First-principles data

Crystal  System  Theory  Remark  Ec − ε(1+/1-) [eV]  Ec − E(+1/-1), both charge states taken after any downhill hop [eV]
H_O in a-InGaZnO4 (cooling rate 3 K/ps)  mean over 3 sites with 1 In + 1 Ga + 2 Zn around the site  HSE06  a learned potential made the glass; not checked against measurements; the RPA puts such levels lower in energy; leaves out sites that trap nothing; some of its traps are shallow in r2SCAN, and may ionise in a larger cell  -0.85  -0.90